Calculated properties

BaLa2Se4 in Pnma
functional: r²SCAN+rVV10
remark: without LO-TO splitting
highest zone-center phonon: 201 cm-1

C4H10CaN2O5 in P-1
functional: r²SCAN+rVV10
remark: without LO-TO splitting
highest zone-center phonon: 3556 cm-1

strontium zinc arsenide (SrZn<sub>2</sub>As<sub>2</sub>) in P-3m1, trigonal
functional: DFT-r2SCAN
remark: without LO-TO splitting
highest zone-center phonon: 193 cm-1

yttrium bismuth oxide (YBiO<sub>3</sub>) in R-3, rhombohedral
functional: DFT-r2SCAN
remark: without LO-TO splitting
highest zone-center phonon: 568 cm-1

scandium tellurate in P321, trigonal
functional: DFT-r2SCAN
remark: without LO-TO splitting
highest zone-center phonon: 780 cm-1

cobalt tin oxide (CoSn<sub>2</sub>O<sub>5</sub>) in Cmcm, orthorhombic
functional: r²SCAN+U
remark: without LO-TO splitting
highest zone-center phonon: 743 cm-1

scandium aluminum oxide (Sc<sub>3</sub>AlO<sub>6</sub>) in Cmc2<sub>1</sub>, orthorhombic
functional: DFT-r2SCAN
remark: without LO-TO splitting
highest zone-center phonon: 801 cm-1

strontium zinc antimonide (SrZnSb) in C2/m, monoclinic
functional: r²SCAN+rVV10
remark: without LO-TO splitting
highest zone-center phonon: 186 cm-1

CaLaCuSe2S in Cmcm
functional: DFT-r2SCAN
remark: has imaginary modes; without LO-TO splitting
highest zone-center phonon: 264 cm-1

K<sub>2</sub>ZnCr<sub>4</sub>O<sub>14</sub>·2H<sub>2</sub>O in P-1, triclinic
functional: DFT-r2SCAN
remark: without LO-TO splitting
highest zone-center phonon: 3544 cm-1

Na2BaFeV2O8 in C2/m
functional: r²SCAN+U
remark: has imaginary modes; without LO-TO splitting
highest zone-center phonon: 906 cm-1

yttrium bismuth scandium oxide (YBi<sub>2</sub>ScO<sub>6</sub>) in R3, rhombohedral
functional: DFT-r2SCAN
remark: without LO-TO splitting
highest zone-center phonon: 636 cm-1

ordered CdSiAs<sub>1.5</sub>P<sub>0.5</sub> in C2, monoclinic
functional: DFT-r2SCAN
remark: without LO-TO splitting
highest zone-center phonon: 452 cm-1

AgTeS in P1
functional: r²SCAN+rVV10
remark: without LO-TO splitting
highest zone-center phonon: 270 cm-1

K2C3O3N3H in Cmcm
functional: DFT-r2SCAN
remark: without LO-TO splitting
highest zone-center phonon: 3355 cm-1

shannonite (dilead oxycarbonate)
functional: DFT-r2SCAN
remark: without LO-TO splitting
highest zone-center phonon: 1460 cm-1